{"formula": "BaPbSn2O6", "sg": "Pmm2", "case": "+2% biaxial strain in the (100) plane", "xc": "SevenNet-0 (machine-learned potential)", "cell volume per atom [Å³ per atom]": 14.9}
{"formula": "Al3PAs2", "sg": "P3m1", "case": "-1.2% biaxial strain in the (0001) plane", "xc": "DFT (PBEsol)", "calculated Eg [eV]": 1.15}
{"formula": "TaWC2", "sg": "R-3m, No. 166", "xc": "vdW-DF-C09", "D(E) averaged from about 0.2 eV below to about 0.2 eV above EF [states/eV per atom]": 0.370, "average electron speed at the Fermi level [10⁵ m/s]": 7.517}
{"formula": "B6P", "sg": "R-3m, No. 166", "case": "at 3 GPa", "xc": "DFT (PBE)", "lowest zone-centre optic mode frequency (negative when imaginary) [1/cm]": 328.8}
{"formula": "Li6NBr3", "sg": "I4/m, No. 87", "xc": "DFT (PBE)", "mh* (harmonic average over directions) [m₀]": 2.384}
{"formula": "In3P2Sb", "sg": "Imm2", "xc": "PET-OMat-S (machine-learned potential)", "bulk modulus K [GPa]": 49}
{"formula": "ordered Ta0.5Nb0.5Bi", "sg": "Imm2, No. 44", "xc": "DFT (PBEsol)", "bulk modulus K [GPa]": 125}
{"formula": "Ba3MnO4F", "sg": "C2/c", "xc": "PBE+U", "net spin moment [μB/atom]": 0.44}
{"formula": "NaSnFe2F9", "sg": "C2/c, No. 15", "xc": "PBE+U", "formation energy per atom [eV atom⁻¹]": -2.71}
{"formula": "baddeleyite-type HfO2", "xc": "DFT (PBEsol)", "mh* (harmonic average over directions) [m₀]": 2.551}
{"formula": "Sr2ZrTiO6", "sg": "P4/mmm", "case": "at 15 GPa", "xc": "PBE0", "calculated Eg [eV]": 4.76}
{"formula": "ordered Hf0.5Ti0.5Se2", "sg": "Cmmm, No. 65", "xc": "WC", "remark": "doubtful: it includes the strain energy of another functional's geometry", "formation energy per atom [eV atom⁻¹]": -1.08}